DFT results

Q: What does rev-vdW-DF2//r²SCAN+rVV10 give for the ligand transfer F* + SnCl2 → Cl* + SnFCl, which hands Cl to a top Zn atom (originally bonded to 4 F and 1 O) on fluorinated ZnO(10-10) in the wurtzite structure, 11.9×10¹⁴ F/cm² (1.34 nm² supercell) (remark: not checked against measurements; the surface is metastable, as it has a lower form)?
A: The lowest bound-state energy found, referenced to the separated reactants is -1.68 eV and the ΔE_reaction, most strongly bound state found to noninteracting products is 1.36 eV.

Q: What does rev-vdW-DF2//r²SCAN+rVV10 give for the ligand transfer F* + In(CH3)3 → CH3* + InF(CH3)2, which hands CH3 to a top Zr atom (originally bonded to 5 F and 3 O) on fluorinated monoclinic ZrO2(-111), with 18.0 F per nm² (1.33 nm² cell) (remark: not checked against measurements; the starting site has a lower form; the surface is metastable, as it has a lower form)?
A: The lowest bound-state energy found, referenced to the separated reactants is -1.13 eV and the ΔE_reaction, most strongly bound state found to noninteracting products is 2.09 eV.

Q: What does rev-vdW-DF2//r²SCAN+rVV10 give for the ligand transfer F* + Al(C2H5)3 → C2H5* + AlF(C2H5)2, which hands C2H5 to a top Al atom (originally bonded to 2 O and 2 F) on fluorine-passivated α-Al₂O₃(0001) with 10.2 fluorine atoms per nm² (1.37 nm² supercell) (remark: not checked against measurements; the starting site has a lower form)?
A: The lowest bound-state energy found, referenced to the separated reactants is -2.32 eV and the ΔE_reaction, most strongly bound state found to noninteracting products is 1.78 eV.

Task: estimate the HSE06-D3(BJ)//r²SCAN+rVV10 result for the ligand transfer F* + AlCl(CH3)2 → CH3* + AlFCl(CH3), which hands CH3 to the added Al atom (originally bonded to 5 F) on α-AlF₃(01-12) with an added AlF₃ monomer (1.92 nm² supercell) (remark: not checked against measurements).
Answer: lowest bound-state energy found, referenced to the separated reactants -2.94 eV and ΔE_reaction, most strongly bound state found to noninteracting products 2.77 eV

Task: estimate the ωB97M-V//r²SCAN+rVV10 result for the ligand transfer F* + Al(CH3)3 → CH3* + AlF(CH3)2, which hands CH3 to a top Zr atom (originally bonded to 6 F; already with 1 CH3 in place of as many F) on (100)-oriented β-ZrF₄ surface (1.54 nm² supercell) (remark: not checked against measurements).
Answer: lowest bound-state energy found, referenced to the separated reactants -1.45 eV